| Compound | Symmetry | Method | Result |
|---|---|---|---|
| GdPo | #187 | r²SCAN+rVV10 | Bader partial charge averaged over Gd sites 1.29 e; Bader partial charge averaged over Po sites -1.29 e |
| C3H15Cl3MnNO3P | P21 | r²SCAN+rVV10 | Bader partial charge averaged over Cl sites -0.76 e |
| Ni5PtAl2 | #55 | DFT-r2SCAN | Bader partial charge averaged over Ni sites -0.48 e; Bader partial charge averaged over Pt sites -1.71 e; Bader partial charge averaged over Al sites 2.06 e |
| Tl3Ba2PaS6 | #12 | r²SCAN+rVV10 | Bader partial charge averaged over Tl sites 0.58 e; Bader partial charge averaged over Ba sites 1.48 e; Bader partial charge averaged over Pa sites 2.32 e; Bader partial charge averaged over S sites -1.17 e |
| NiPdPtZn | #119 | DFT-r2SCAN | Bader partial charge averaged over Ni sites 0.35 e; Bader partial charge averaged over Pd sites -0.25 e; Bader partial charge averaged over Pt sites -0.69 e; Bader partial charge averaged over Zn sites 0.59 e |
| La2TiNbN5 | #36 | DFT-r2SCAN | Bader partial charge averaged over La sites 1.91 e; Bader partial charge averaged over Ti sites 1.98 e; Bader partial charge averaged over Nb sites 2.33 e; Bader partial charge averaged over N sites -1.63 e |
| MoNi2Rh | #59 | DFT-r2SCAN | Bader partial charge averaged over Mo sites 0.88 e; Bader partial charge averaged over Ni sites -0.16 e; Bader partial charge averaged over Rh sites -0.56 e |
| C11H6ClN4O3Re | P-1 | r²SCAN+rVV10 | Bader partial charge averaged over Re sites 1.54 e; Bader partial charge averaged over C sites 0.65 e; Bader partial charge averaged over O sites -1.19 e; Bader partial charge averaged over N sites -1.29 e; Bader partial charge averaged over H sites 0.12 e; Bader partial charge averaged over Cl sites -0.68 e |